First-principles data

1. reaction Ir(EtCp)(cod)* → Ir(cyclo[CCH2CH2CHCHCH2CH2CH])(EtCp)* + H* on Ir(211) precovered with 7.7 NH per nm², 1.82 nm² cell, cod: 1,5-cyclooctadiene: optB88-vdW//rev-vdW-DF2 (remark: the same calculation in rev-vdW-DF2 missed its lab check on clean surfaces' barriers; any barrier to entering the layer is left out) TS energy vs. gas-phase reactant -0.30 eV